DFT results

Within ωB97M-V//r²SCAN+rVV10, the reaction Zr* + F* + Hacac(g) → Zr(acac)* + HF(g) at a top Zr atom (originally bonded to 6 F; already out on the surface, 6.4 Å from its lattice site) on ZrO2(-111) (monoclinic, fluorinated surface, 18.0 F/nm²) (with surface reconstruction, 1.33 nm² surface cell) (remark: not checked against measurements; includes a rearrangement of the surface; the surface has many rebuilt forms, and lower ones may exist; the surface is metastable, as it has a lower form) is found to have a ΔE_rxn for the ligand-uptake step of -1.03 eV. The reaction Al* + F* + C2H6(g) → Al(C2H5)* + HF(g) at a top Al atom (originally bonded to 5 F) on α-AlF3(11-20) (1.39 nm² supercell) was studied in ωB97M-V//r²SCAN+rVV10 (remark: not checked against measurements), where its ΔE_rxn for the ligand-uptake step equals 1.78 eV.